Calculated properties

o-hafnium oxide (space group Pca2$_{1}$, no. 29), interstitial O neighboring interstitial O ($\mathrm{O_{i}}$–$\mathrm{O_{i}}$), charge -1, spin 1/2, about C1 symmetry, nucleus: O with 1 O at 2.01 Å and 3 Hf at 2.05 to 2.47 Å, part of the defect and with the most spin by HSE06 (remark: this charge is never the stable one; the electron may be partly the host's own) -> site-projected net spin of p character (PAW sphere) 0.475 electrons
hexagonal lanthanum oxide (space group P$\bar{3}$m1, no. 164), N dopant on an O site neighboring a N dopant on an O site (NO–NO), charge +1, spin 1/2, on the O site with 6 La at a mean 2.73 Å and the O site with 4 La at a mean 2.39 Å, about Cs symmetry, nucleus: N with 1 N at 1.36 Å and 6 La at 2.65 to 2.94 Å, part of the defect and with the most spin by HSE06 (remark: this charge is never the stable one) -> site-projected net spin of p character (PAW sphere) 0.289 electrons
HZO (HfZrO$_{4}$) (space group Pc, no. 7), F dopant on an O site neighboring an Y dopant on a Zr site (FO–YZr), polar orthorhombic phase, Hf and Zr in alternate (001) planes, charge +1, spin 1/2, on the O site with 1 Hf and 2 Zr at a mean 2.11 Å, about C1 symmetry, nucleus: O with 2 Hf at 2.09 to 2.13 Å and 1 Zr at 2.19 Å, 2.7 Å from the atom with the most spin by HSE06 (remark: a lower, rearranged state exists) -> site-projected net spin of p character (PAW sphere) 0.040 electrons
wurtzite aluminum nitride (space group P6$_{3}$mc, no. 186), O dopant on a N site neighboring an O dopant on a N site (ON–ON), charge +1, spin 1/2, about Cs symmetry, nucleus: N with 4 Al at 1.88 Å, 3.59 Å from the atom with the most spin by HSE06 (remark: this charge is never the stable one) -> site-projected net spin of p character (PAW sphere) 0.038 electrons
zircon-type ZrSiO$_{4}$, Al dopant on a Si site neighboring H in an interstitial position ($\mathrm{Al_{Si}}$–$\mathrm{H_{i}}$), charge +1, spin 1/2, about C1 symmetry, nucleus: O with 1 Si at 1.63 Å and 2 Zr at 2.13 to 2.34 Å, 2.68 Å from the atom with the most spin by HSE06 -> site-projected net spin of p character (PAW sphere) 0.053 electrons
sapphire (alumina), Zn dopant on an Al site neighboring Cu in an interstitial position ($\mathrm{Zn_{Al}}$–$\mathrm{Cu_{i}}$), charge +1, spin 1/2, about C1 symmetry, nucleus: O with 4 Al at 1.91 to 2.10 Å and 1 Cu at 1.97 Å, 1.97 Å from the atom with the most spin by HSE06 -> site-projected net spin of p character (PAW sphere) 0.058 electrons
sinoite (disilicon dinitride oxide), C dopant on a N site neighboring an O-on-N antisite (CN–ON), charge +1, spin 1/2, about C1 symmetry, nucleus: N with 3 Si at 1.69 to 1.74 Å, 2.82 Å from the atom with the most spin by HSE06 -> site-projected net spin of p character (PAW sphere) 0.021 electrons
alpha-quartz silica, B dopant on a Si site neighboring Li in an interstitial position ($\mathrm{B_{Si}}$–$\mathrm{Li_{i}}$), charge -1, spin 1/2, about C1 symmetry, nucleus: O with 2 Si at 1.59 to 1.66 Å, 1.66 Å from the atom with the most spin by HSE06 (remark: this charge is never the stable one) -> site-projected net spin of p character (PAW sphere) 0.013 electrons
monoclinic zirconia, Sc dopant on a Zr site neighboring an Y dopant on a Zr site (ScZr–YZr), charge -1, spin 1/2, about C1 symmetry, nucleus: O with 1 Sc at 2.15 Å, 1 Zr at 2.18 Å and 1 Y at 2.36 Å, with the most spin by HSE06 (remark: this charge is never the stable one) -> site-projected net spin of p character (PAW sphere) 0.674 electrons
zircon-type hafnium silicate, B dopant on a Si site neighboring a vacancy on the O sublattice (BSi–VO), charge +2, spin 1/2, about Cs symmetry, nucleus: O with 1 Si at 1.63 Å and 2 Hf at 2.09 to 2.40 Å, 2.57 Å from the atom with the most spin, mean of 2 alike by HSE06 -> site-projected net spin of p character (PAW sphere) 0.056 electrons
argutite (germanium dioxide), Hg dopant on a Ge site (HgGe), charge -1, spin 1/2, about D2h symmetry, nucleus: O with 2 Ge at 1.78 Å and 1 Hg at 2.15 Å, 2.15 Å from the atom with the most spin, mean of 2 alike by HSE06 -> site-projected net spin of p character (PAW sphere) -0.005 electrons
IGZO (InGaZnO$_{4}$) (space group P2/m, no. 10), N dopant on an O site neighboring a vacancy on the In sublattice (NO–VIn), Ga and Zn ordered in rows, charge -1, spin 1/2, on the In site with 6 O at a mean 2.19 Å and the O site with 1 Ga and 3 In at a mean 2.15 Å, about C1 symmetry, nucleus: O with 1 N at 1.35 Å, 1 Zn at 2.10 Å and 1 In at 2.31 Å, part of the defect, 1.35 Å from the atom with the most spin by HSE06 (remark: this charge is never the stable one) -> site-projected net spin of p character (PAW sphere) 0.204 electrons
wurtzite zinc oxide, Ag dopant on a Zn site neighboring a N dopant on an O site (AgZn–NO), charge +2, spin 1, about Cs symmetry, nucleus: N with 1 O at 1.26 Å, 1 Zn at 2.05 Å and 1 Ag at 2.13 Å, part of the defect and with the most spin by HSE06 -> site-projected net spin of p character (PAW sphere) 0.783 electrons
magnesium oxide (MgO) (space group Fm$\bar{3}$m, no. 225), Na dopant on a Mg site neighboring a vacancy on the Mg sublattice (NaMg–VMg), charge 0, spin 3/2, about Cs symmetry, nucleus: O with 4 Mg at 2.02 to 2.17 Å and 1 Na at 2.25 Å, with the most spin, mean of 2 alike by HSE06 -> site-projected net spin of p character (PAW sphere) 0.640 electrons
hexagonal gallium nitride, Li dopant on a Ga site neighboring a Si dopant on a Ga site (LiGa–SiGa), charge 0, spin 1/2, about Cs symmetry, nucleus: N with 3 Ga at 1.94 Å, with the most spin by HSE06 -> site-projected net spin of p character (PAW sphere) 0.519 electrons
C (space group Fd-3m), Be on C's site next to O on C's site, charge +1, spin 1/2, about Cs symmetry, nucleus: Be with 3 C at 1.63 to 1.75 Å and 1 O at 1.64 Å, part of the defect, 1.75 Å from the atom with the most spin by HSE06 -> site-projected net spin of p character (PAW sphere) 0.097 electrons
4H-silicon carbide, N dopant on a C site neighboring a Ti dopant on a Si site (NC–TiSi), 4H polytype, charge 0, spin 1/2, on the hexagonal site of C and the quasi-cubic site of Si, about Cs symmetry, nucleus: N with 3 Si at 1.83 Å and 1 Ti at 2.11 Å, part of the defect, 2.11 Å from the atom with the most spin by HSE06 -> site-projected net spin of p character (PAW sphere) -0.001 electrons
anatase (titanium dioxide), N dopant on an O site neighboring an Y dopant on a Ti site (NO–YTi), charge -1, spin 1/2, about C2v symmetry, nucleus: Ti with 5 O at 1.92 to 1.99 Å and 1 N at 1.97 Å, 1.97 Å from the atom with the most spin, mean of 2 alike by HSE06 (remark: this charge is never the stable one) -> site-projected net spin of p character (PAW sphere) -0.002 electrons, d-orbital spin population in the atom's PAW sphere -0.025 electrons
rutile SnO2 (space group P42/mnm), In on Sn's site next to In on Sn's site, charge -1, spin 1/2, about Cs symmetry, nucleus: O with 1 Sn at 2.12 Å and 2 In at 2.21 to 2.25 Å, with the most spin by HSE06 -> site-projected net spin of p character (PAW sphere) 0.719 electrons
β-gallium oxide, Fe dopant on a Ga site neighboring a Si dopant on a Ga site (FeGa–SiGa), charge +1, spin 5/2, on the Ga site with 4 O at a mean 1.84 Å and the Ga site with 6 O at a mean 2.00 Å, about Cs symmetry, nucleus: O with 2 Ga at 1.83 to 1.94 Å and 1 Fe at 1.95 Å, 1.95 Å from the atom with the most spin, mean of 2 alike by HSE06 -> site-projected net spin of p character (PAW sphere) 0.110 electrons
h-boron nitride (space group P6$_{3}$/mmc, no. 194), Al dopant on a B site neighboring a B-on-N antisite (AlB–BN), at the measured lattice, charge +3, spin 1/2, about Cs symmetry, nucleus: N with 3 B at 1.43 to 1.49 Å, 3.17 Å from the atom with the most spin, mean of 2 alike by HSE06 -> site-projected net spin of p character (PAW sphere) 0.016 electrons
bixbyite indium oxide, Mg dopant on an In site neighboring a N dopant on an O site (MgIn–NO), charge +2, spin 1, on the In site with 6 O at a mean 2.19 Å, about C1 symmetry, nucleus: N with 1 O at 1.26 Å, 1 Mg at 2.33 Å and 2 In at 2.51 to 2.55 Å, part of the defect and with the most spin by HSE06 -> site-projected net spin of p character (PAW sphere) 0.825 electrons
beta-silicon nitride, Sc dopant on a Si site (ScSi), charge 0, spin 1/2, about Cs symmetry, nucleus: N with 3 Si at 1.75 to 1.77 Å, 2.83 Å from the atom with the most spin, mean of 2 alike by HSE06 -> site-projected net spin of p character (PAW sphere) 0.079 electrons